formula & case & functional & remark & result \\
\hline
hydrogenated amorphous silicon carbonitride (SiCN:H) with 21% H (modelled as Si46N32C26H28) & reaction Si-N + H2 → Si-H + H-N of one molecule with one Si-N bond, at one 1.94 Å bond picked for a low transition state, with the attacked Si bonded to 2 N and 2 C, and the leaving N to 3 Si at angles of 103° and 144° to the bond & r²SCAN+rVV10 & the glass is a bond-switching model; this glass's gap and easiest reactions may be those of defects & zero-point shift in the energy of the molecular precursor state at the bond (free gas and empty glass as reference) 0.11 eV; change in zero-point energy from the isolated gas molecule and empty glass to the transition state 0.15 eV; ΔE_ZPE for the reaction (starting from the free gas and the empty glass) 0.33 eV \\
non-crystalline As2Se3 & reaction Se-Se + H2 → Se-H + H-Se of one molecule with one Se-Se bond, at one 2.37 Å bond picked for a low transition state, with the attacked Se bonded to 1 Se and 1 As, and the leaving Se to 1 Se and 1 As at an angle of 86° to the bond & r²SCAN+rVV10 & a learned potential made the glass & zero-point shift in the energy of the molecular precursor state at the bond (free gas and empty glass as reference) 0.07 eV; ΔE_ZPE for the reaction (starting from the free gas and the empty glass) 0.13 eV \\